Within DFT-r2SCAN, K2CaP2O6 in C2/m is found to have a D$_{calc}$ of 2.83 g/cc, an E$_{compound}$ − E$_{competing}$ phases of -7 meV/atom and a cohesive energy per atom of 5.16 eV per atom. the Li$_{2}$CoGa$_{8}$(101) surface in #123 (treated as non-magnetic) was studied in DFT-r2SCAN, where its WF equals 3.86 eV. Within DFT-r2SCAN, TiNbAlC in #164 is found to have a spectral width of the hyperbolic region of 0.01 eV, a CIELAB chroma C*$_{ab}$ of 5, a CIELAB L* of 72.1, an a* value of 5, a b* component in CIE L*a*b* color space of -2 and a smallest principal plasma frequency ħω_p of 1.28 eV. Within DFT-r2SCAN, Ce$_{2}$Pt$_{8}$B in #38 is found to have a ΔE$_{f}$ of -0.88 eV per atom. Within Meep, on r2SCAN with the gap of HSE06, Li$_{5}$TaO$_{5}$ in #12 is found to have an efficiency η of a metalens zone (λ = 365 nm) of 44.8 %. NaLa(CO3)2 in Pmc21 was studied in r2SCAN+rVV10, where its mean atomic volume equals 11.8 Å^3/atom. tetragonal double perovskite Sr$_{2}$GaSbO$_{6}$ was studied in DFT-HSE06, where its computed direct band gap equals 3.34 eV. Zn3BeSe4 in I-42m was studied in r2SCAN+rVV10, where its D$_{calc}$ equals 5.16 g/cc, its E$_{compound}$ − E$_{competing}$ phases equals 9 meV/atom and its cohesive energy per atom equals 3.32 eV per atom. Within DFT-PBEsol, LaHg2Bi in Fm-3m is found to have a magnetization M of 0.00 μ_B/atom. Within G0W0 with the Wannier-Mott model (from r2SCAN), GaAlN$_{2}$ in #26 (remark: with the binding by the Wannier-Mott model) is found to have a computed optical gap E$_{opt}$ from G_0W_0 plus the Bethe-Salpeter equation of 4.75 eV and a lowest direct excitonic transition energy from G₀W₀ and the Bethe–Salpeter equation of 4.75 eV. BaSe2S in P21 (temperature: 300) was studied in derived from AMSET without the carriers' screening of phonons (r2SCAN's bands fitted to HSE06's, with spin-orbit coupling), and from the phonons' Boltzmann equation (r2SCAN), where its maximum n-type thermoelectric figure of merit at 900 K (κ$_{L}$ scaled from 300 K) equals 0.764. Within DFT-r2SCAN, the Fe$_{8}$Co$_{2}$Si(113) surface in #12 is found to have an E$_{surf}$ of 2.50 J/m2. Li$_{2}$HfP$_{2}$ in #164 (start: HSE06) was studied in G0W0 from HSE06, where its minimum direct G0W0 band gap (HSE06 starting point) equals 1.55 eV and its difference between the lowest direct and fundamental band gaps (E$_{dir}$ − E$_{g}$) from G₀W₀ on top of HSE06 equals 1.19 eV. Ba$_{5}$Pd$_{2}$Au$_{5}$ in #12 was studied in r2SCAN, for the best-conducting or the mean polarisation, where its lowest plasmon energy (best-conducting or mean polarization) equals 7.36 eV. Cd$_{2}$SeS in #33 was studied in DFT-HSE06, where its computed energy gap equals 1.84 eV. PbZrO$_{4}$ in #13 (wavelength: 248, thickness: 2000, diameter: 50, bias: 3, gap: HSE06, bands: semilocal) was studied in HSE06, with r2SCAN's spin-orbit correction, where its computed photodiode E$_{g}$ equals 3.31 eV.